Calculated properties

orthorhombic MgGa$_2$SnN$_4$ (space group Pmm2) / GGA-PBEsol / hole mass (harmonic mean over directions): 0.234 m_e